First-principles data

DFT-PBEsol gives the band of the C-C stretch of CH bonded to two C (mixed with the bend of CH bonded to two C; the highest in wavenumber of 3 such; 2 modes per cell) at the reacting site after the step O-H* + SiPh(OMe)3 → O-SiPh(OMe)2* + MeOH on hydroxylated α-Al2O3(0001) surface with 15.3 bridging OH groups per nm² (1.4 nm² cell) (remark: such values missed their lab check in r2SCAN+rVV10; the product may have lower forms) an intensity-weighted harmonic frequency ΣI_iω_i/ΣI_i of 1590 cm⁻¹. DFT-PBEsol predicts that the band of the Hf-O stretch of OH bonded to Hf (mixed with the bend of OH bonded to Hf; the lower in wavenumber of 2 such; 2 modes per cell) at the reacting site before the step Hf-O-H* + HfCl4 → Hf-O-HfCl3* + HCl (earlier: HfCl4 binds at O-H and loses Cl as HCl, then H2O replaces the grafted group's Cl with OH, releasing HCl (three times)) on OH-terminated α-cristobalite SiO2(101) with 4.9 single Si-OH groups per nm² (1.6 nm² cell) (remark: such values missed their lab check in r2SCAN+rVV10) has an intensity-weighted harmonic frequency ΣI_iω_i/ΣI_i of 531 cm⁻¹. DFT-r2SCAN gives the H_i–Y_Hf center in ferroelectric orthorhombic hafnia (charge 0, C1 symmetry, local vibrational mode: the 2nd highest of 2, a bend or wag of H across its bond to O) a harmonic wavenumber ν̃ of 967 cm⁻¹ and a harmonic wavenumber after ¹⁶O → ¹⁸O isotopic substitution of one oxygen atom 0.97 Å from the defect's hydrogen of 964 cm⁻¹. DFT-PBEsol gives the band of the bend of OH bonded to Ga and In (the highest in wavenumber of 3 such; one mode per cell) at the reacting site before the step O-H* + O-AlMe2* → (O)2AlMe* + CH4 (earlier: AlMe3 monomer binds at O-H and loses Me as CH4) on amorphous InGaZnO4 with 6.9 OH per nm² (1.2 nm² cell) (remark: such values missed their lab check in r2SCAN+rVV10; one small patch, and a learned potential made the glass) a band position (harmonic approximation) of 1040 cm⁻¹. r2SCAN+rVV10 predicts that the band of the symmetric N-H stretch of weakly hydrogen-bonded NH2 bonded to Si (5 modes per cell) at the reacting site before the step N-MoF5* + N2H4 → N-MoF4(NHNH2)* + HF (earlier: MoF6 binds at N-H and loses F as HF; one surface proton had also moved) on (0001) surface of β-Si3N4 bearing 6.0 NH2 and 6.0 NH per square nanometer (1.5 nm² cell) (remark: such values missed their lab check in r2SCAN+rVV10) has an intensity-weighted harmonic frequency ΣI_iω_i/ΣI_i of 3514 cm⁻¹ and a harmonic frequency with H replaced by D of 2542 cm⁻¹. DFT-PBEsol gives Bi on Ge's site next to P on Ge's site in diamond-cubic Ge (Fd-3m) (at the measured lattice, charge 0, C3v symmetry, local vibrational mode: the only one, 2-fold degenerate) a harmonic frequency calculated in the 64-atom host supercell with one k-point of 352 cm⁻¹. RPBE at r2SCAN's lattice gives the P_N–Ca_Ga center in wurtzite gallium(III) nitride (P6_3mc) (charge 0, C3v symmetry, local vibrational mode: the highest of 2, 2-fold degenerate, in a phonon gap) (remark: its lab check passed, but had no case like this) a harmonic wavenumber ν̃ of 457 cm⁻¹. HSE06 at r2SCAN's lattice gives P on In's site next to Sn on In's site in zinc-blende InP (F-43m) (charge +1, Cs symmetry, local vibrational mode: the 3rd highest of 11, mostly of atoms other than the defect's P, in a phonon gap) (remark: its lab check passed, but had no case like this) a harmonic frequency calculated in the 64-atom host supercell with one k-point of 287 cm⁻¹.